According to HSE06-D3(BJ)//r²SCAN+rVV10, the reaction Hf(NMe2)4 → HfC8H24N4(H)* (in which the surface's O-H bond parts, with what it took from the surface in brackets; Hf(NMe2)4 = tetrakis(dimethylamido)hafnium) at a full inhibitor layer of (dimethylamino)dimethyl(3,3,3-trifluoropropyl)silane (bound by SiMe2(C2H4CF3)(NMe2) + H* → SiC5H10F3* + C2H7N; 1.7 per nm²), less one molecule per cell, on amorphous HfO2 surface with an OH density of 6.7 nm⁻² (1.19 nm² cell) (remark: not checked against measurements; a product has no bond to the surface, and might desorb; one patch of a glass that a learned potential made) has a reaction energy (from the separated reactants to the adsorbed products) of -1.41 eV.

At the optB88-vdW//r²SCAN+rVV10 level, the reaction HfCp2Me2 → Hf(C5H5)Me2* + C5H5* (HfCp2Me2 = bis(cyclopentadienyl)dimethylhafnium) at a full inhibitor layer of bis(dimethylamino)dimethylsilane (bound by SiMe2(NMe2)2 → SiC6H17N2* + ½ H2; 1.9 per nm²), less one molecule per cell, on bare Ru(0001) (1.57 nm² cell) (remark: not checked against measurements; a product has no bond to the surface, and might desorb) shows a reaction energy (from the separated reactants to the adsorbed products) of -0.23 eV.

According to optB88-vdW//r²SCAN+rVV10, the reaction C3H9Si* + HNMe2 → C5H15NSi + H* (HNMe2 = dimethylamine) at a full inhibitor layer of (dimethylamino)trimethylsilane (bound by SiMe3(NMe2) + H* → SiC3H9* + C2H7N; 0.7 per nm²) on methylated amorphous SiO2 (a model of SiOCH), with 2.8 Si-CH3 and 1.4 OH per nm² (1.45 nm² cell) (remark: r2SCAN+rVV10 missed its lab check on layers' densities and losses; one patch of a glass that a learned potential made; the slab may have a lower form) has a reaction energy (from the separated reactants to the adsorbed products) of 0.18 eV, a reaction energy (from the separated reactants to the separated products) of 1.09 eV and a desorption energy of the gaseous product of 0.91 eV.

According to r²SCAN+rVV10, the reaction [C8H17S]* + MoO2Cl2 → Cl* + [C8H17S]MoO2Cl* at a full inhibitor layer of 1-octanethiol (bound by OctSH → C8H17S* + ½ H2; 5.6 per nm²), less one molecule per cell, on clean TiN(100) (1.78 nm² cell) (remark: not checked against measurements; in the adsorbed product the ligand only bridges to the surface; other bonds change too; the reference layer relaxed to a lower form) has a reaction energy (from the separated reactants to the adsorbed products) of -2.72 eV.

According to rev-vdW-DF2//r²SCAN+rVV10, the reaction MoO2Cl2 → MoOCl2* + O* at a full inhibitor layer of pinacolborane (bound by HBpin → BC6H12O2* + ½ H2; 2.6 per nm²) on bare Mo(110) slab (1.54 nm² cell) (remark: not checked against measurements; other bonds change too) has a reaction energy (from the separated reactants to the adsorbed products) of -3.49 eV.

At the rev-vdW-DF2//r²SCAN+rVV10 level, the reaction [C6H5N]H* + Hf(OiPr)4 → [C6H5N]Hf(OiPr)3* + iPrOH (Hf(OiPr)4 = tetraisopropoxohafnium) at a full inhibitor layer of aniline (bound by aniline → C6H6N* + ½ H2; 2.7 per nm²) on bare W(110) (1.48 nm² cell) (remark: not checked against measurements) shows a reaction energy (from the separated reactants to the adsorbed products) of -0.74 eV.

According to rev-vdW-DF2//r²SCAN+rVV10, the reaction [C6H12BO2]* + HfCl4 → Cl* + [C6H12BO2]HfCl3* at a full inhibitor layer of pinacolborane (bound by HBpin → BC6H12O2* + ½ H2; 2.7 per nm²) on bare Cu(111) (1.48 nm² cell) (remark: not checked against measurements) has a reaction energy (from the separated reactants to the adsorbed products) of 0.65 eV.